According to r2SCAN+U, PrCrTeO6 (P-31c) has a mean atomic volume of 13.2 Å3/atom. According to HSE06+SOC, orthorhombic SrCu2SiSe4 (I222) has an undoped electrical conductivity over relaxation time at 600 K of 8.1e-06 ×10¹⁸ per Ω m s and an undoped electrical conductivity over relaxation time at 900 K of 0.0010 ×10¹⁸ per Ω m s. At the r2SCAN+rVV10 level, Ba2GeSe2S2 (P21/m) (at 300 K) shows a phonon frequency below which 50% of the heat is carried for a grain size of 100 nm of 38 cm^-1 and a phonon frequency below which 90% of the heat is carried for a grain size of 100 nm of 97 cm^-1. At the r2SCAN+rVV10 level, Sr2Bi2Se5 (P-3m1) (at 300 K) shows an intragrain lattice thermal conductivity along a for a grain size of 100 nm of 2.0 W/(m K), a b-axis lattice thermal conductivity of a single 100 nm grain of 2.0 W/(m K) and a lattice thermal conductivity along the c axis within a single 100 nm grain of 0.49 W/(m K).